| crystal | symmetry | system | experiment | functional | remark | work function [eV] |
|---|---|---|---|---|---|---|
| Ni | - | (0001)-oriented film, thickness of about 12 Å, with substitution of the outermost Ni by Co | - | r²SCAN | - | 5.19 |
| MgCuAl2(001) slab | No. 63 | 3.6 Å slab | - | r²SCAN | - | 4.22 |
| MnP-type PtSi(010) slab | - | 5.5 Å slab | PtSi (Pnma): work function 5.4 eV (300 K) | GGA-PBE | - | 4.80 |
| TiSi(010) slab | No. 65 | 6.2 Å slab | - | GGA-PBEsol | - | 3.65 |
| Co2AlSi2(11-20) slab | No. 164 | 3.9 Å slab | - | GGA-PBE | - | 4.60 |
| TiGe2 | - | (010) film, about 11 Å thick, with Si for the outermost Ge | - | GGA-PBE | - | 4.59 |
| CSi3(11-20) slab | No. 160 | 8.5 Å slab | - | GGA-PBEsol | - | 4.69 |
| ZrTi2N3 | Immm | (001) surface, 18.6 Å film | - | GGA-PBEsol | - | 3.23 |
| SrPd2BiP(110) slab | No. 107 | 6.6 Å slab | - | r²SCAN | doubtful | 3.56 |
| PdNiSi2(010) slab | No. 11 | 10.2 Å slab | - | r²SCAN | - | 4.83 |
| TiMo2(010) slab | No. 69 | 9.1 Å slab | - | r2SCAN+rVV10 | - | 4.68 |
| Cu2TlSe2(100) slab | No. 139 | 7.6 Å slab | - | GGA-PBE | - | 4.99 |
| BaPSe3 | P21/c | (010) surface, 12.2 Å film | - | HSE06 | - | 4.47 |
| NbSiAs | - | (100)-oriented film, thickness of about 10 Å, with substitution of the outermost As by Sn | - | GGA-PBE | - | 4.39 |
| L11 NiCu | R-3m | (10-10) surface, 3.5 Å film | - | GGA-PBEsol | - | 4.90 |
| L12 AuCu3(111) slab | No. 221 | 8.6 Å slab | - | GGA-PBEsol | - | 5.03 |
| InGa2Sb3Te9 | - | ultrathin sheet | - | LDA | doubtful | 4.84 |
| WTe2 | - | Nb on the W site (Nb_W) in a sheet, 12.5% Nb doping | - | GGA-PBE | - | 4.57 |
| YCo2Ge2(100) slab | No. 139 | 3.9 Å slab | - | GGA-PBE | - | 4.02 |
| ordered W0.5Mo0.5(010) slab | No. 74 | 6.7 Å slab | - | LDA | - | 4.71 |
| RuIrO4(100) slab | No. 113 | 4.5 Å slab | - | LDA | doubtful | 5.83 |
| C54 TiSi2(001) slab | No. 70 | 8.6 Å slab | TiSi2 (Fddd): work function 4 eV | GGA-PBE | - | 3.67 |
| IrPtSi2(010) slab | No. 11 | 3.6 Å slab | - | GGA-PBE | - | 4.72 |
| alpha-Pt2Si(100) slab | - | 9.8 Å slab | Pt2Si (I4/mmm): work function 5.6 eV (approximate mid-value of reported values) | GGA-PBE | - | 5.17 |